Simulation summary

Ni₃In₂ (space group P3̄m1); MS2; density of states within about 0.2 eV of the Fermi level: 0.784 states/eV per atom
TaSn₂S₂Se₄ (space group Cm); PET-OMat-S (machine-learned potential) (remark: doubtful: it includes the strain energy of another functional's geometry); energy of formation: -0.50 eV/atom
CaBiSe₂Br (space group C2/m), -0.75% biaxial strain in the (001) plane; DFT (PBEsol); hole mass (harmonic mean over directions): 1.693 m_e; energy relative to the unstrained cell: 0.741 meV/atom; mean in-plane stress, positive in tension: -0.498 GPa
MoCu₂Al (space group P4/mmm); DFT (r2SCAN); density of states within about 0.2 eV of the Fermi level: 0.268 states/eV per atom; mean Fermi velocity: 6.782 10⁵ m/s